Calculations on a Sn(Sb) center in ullmannite-type PdSbS (space group No. 198) (substituted fraction x = 1/8) with r2SCAN yield a substitution energy of -0.19 eV.